Relaxed structures from a DFT study of these cases:
- rock-salt CaO with 8 Ba for Ca in 16 formula units; one quasi-random cell, stress-free
- rock-salt BaO; stress-free

They can include metastable forms, forms that only their symmetry keeps from distorting, and reference structures, such as a clean host or a free molecule. Many lattices were held, and may come from another functional. Learned potentials proposed many of the starting structures, and made any amorphous part.

A crystal, started in the rock salt structure (8 Ba, 8 Ca and 16 O atoms), loosely relaxed in PBEsol with the lattice free:
32
Lattice="5.1527 5.1131 5.1239 5.2214 5.1292 -5.2086 -5.2075 5.1835 -5.14" pbc="T T T"
Ca 2.868 7.694 -5.321
O 2.813 10.044 -5.301
Ba 2.568 12.846 -5.319
Ba 0.044 10.271 -5.18
O -0.439 7.68 -5.1
O 2.312 7.692 -3.054
Ca 5.336 7.775 -2.937
O 5.306 10.13 -2.823
Ba -2.544 5.205 -2.682
O 5.226 5.445 -2.673
Ca 0.005 7.718 -2.733
Ba 2.611 10.178 -2.657
Ca 0.004 2.662 -2.56
Ba 2.622 5.229 -2.637
O -0.23 10.058 -2.65
Ba 5.232 12.737 -2.65
O 2.34 2.545 -2.483
O 0.013 5.094 -2.48
O 7.818 10.318 -0.32
O 0.007 2.675 -0.054
Ca 0.026 5.136 -0.093
O -0.012 7.514 -0.108
O 2.585 9.786 -0.093
Ba 5.184 10.23 -0.089
Ba 0.041 10.262 -0.146
Ca 2.506 2.82 -0.047
O 2.476 5.14 0.052
Ca 2.641 7.549 0.161
O 4.992 7.645 0.219
O 2.402 2.687 2.367
Ca 2.61 5.085 2.481
O 2.631 7.535 2.558

A crystal, started in the rock salt structure (8 Ba, 8 Ca and 16 O atoms), relaxed in PBEsol with the lattice free:
32
Lattice="5.081 5.1594 5.104 5.1322 5.1837 -5.1795 -5.1562 5.2592 -5.1283" pbc="T T T"
Ca 2.643 7.76 -5.34
Ba 2.435 12.932 -5.319
O -2.581 5.677 -5.221
O 5.066 7.908 -5.196
Ba -0.126 10.317 -5.202
O 2.735 10.306 -5.246
O 0.352 7.81 -4.922
Ca 5.015 7.851 -2.787
O 5.214 10.248 -2.784
Ba -2.586 5.17 -2.681
Ba 2.478 5.224 -2.688
Ba 2.426 10.301 -2.656
O 5.133 5.583 -2.62
Ca -0.068 7.734 -2.615
Ba 5.079 12.78 -2.633
O 2.407 2.634 -2.437
O -0.056 5.447 -2.433
O 2.686 7.796 -2.352
O 7.649 10.546 -0.322
Ca -0.025 5.151 -0.076
O 0.126 7.673 -0.069
Ba -0.073 10.351 -0.063
Ba 5.031 10.352 -0.074
Ca 2.293 2.672 -0.018
O 2.396 5.174 0.046
Ca 2.533 7.486 -0.033
O 4.96 7.754 0.209
O 2.645 2.756 2.406
Ca 2.527 5.129 2.471
O 4.93 5.282 2.505
O 2.59 7.647 2.512
Ca 4.994 7.614 2.531

A crystal, started in the rock salt structure (8 Ba, 8 Ca and 16 O atoms), relaxed in r2SCAN+rVV10 with the lattice free:
32
Lattice="5.0988 5.1669 5.125 5.1568 5.1916 -5.2077 -5.1795 5.2722 -5.1497" pbc="T T T"
Ca 2.657 7.787 -5.346
O 2.749 10.296 -5.273
Ba 2.448 12.965 -5.348
O -2.592 5.679 -5.242
O 5.091 7.92 -5.227
Ba -0.126 10.348 -5.221
O 0.339 7.825 -4.944
Ca 5.049 7.87 -2.803
O 5.24 10.263 -2.81
Ba -2.595 5.186 -2.689
Ba 2.492 5.233 -2.704
Ba 2.439 10.335 -2.673
O 5.153 5.582 -2.634
Ca -0.055 7.756 -2.62
Ba 5.105 12.821 -2.642
O 2.404 2.633 -2.447
O -0.054 5.433 -2.441
O 2.681 7.813 -2.386
O 7.677 10.557 -0.332
Ca -0.02 5.161 -0.074
O 0.124 7.679 -0.088
Ba -0.076 10.379 -0.066
Ba 5.049 10.371 -0.079
Ca 2.31 2.682 -0.011
O 2.402 5.179 0.048
Ca 2.543 7.507 -0.037
O 4.967 7.767 0.198
O 2.633 2.757 2.411
Ca 2.534 5.147 2.479
O 4.942 5.273 2.517
O 2.6 7.653 2.515
Ca 5.01 7.644 2.552

A crystal, started in the rock salt structure (8 Ba, 8 Ca and 16 O atoms), relaxed in LDA with the lattice free:
32
Lattice="5.0073 5.0913 5.0351 5.0684 5.1243 -5.1293 -5.0943 5.2114 -5.0682" pbc="T T T"
Ca 2.618 7.68 -5.292
Ba 2.39 12.779 -5.277
O -2.548 5.642 -5.179
Ba -0.137 10.199 -5.155
O 2.703 10.177 -5.212
O 5.001 7.818 -5.148
O 0.358 7.721 -4.849
Ca 4.958 7.772 -2.77
O 5.145 10.13 -2.775
Ba -2.561 5.105 -2.668
Ba 2.441 5.171 -2.685
O 5.069 5.539 -2.593
Ca -0.076 7.655 -2.581
Ba 2.376 10.18 -2.648
Ba 4.993 12.631 -2.604
O 2.366 2.609 -2.406
O -0.064 5.394 -2.4
O 2.654 7.709 -2.319
O 7.545 10.432 -0.355
Ca -0.026 5.097 -0.081
O 0.119 7.573 -0.073
Ba -0.083 10.222 -0.064
Ba 4.956 10.224 -0.088
Ca 2.258 2.654 -0.022
O 2.356 5.11 0.035
Ca 2.497 7.392 -0.033
O 4.887 7.655 0.211
O 2.602 2.725 2.368
Ca 2.486 5.074 2.433
O 4.851 5.215 2.471
O 2.548 7.546 2.471
Ca 4.924 7.521 2.505
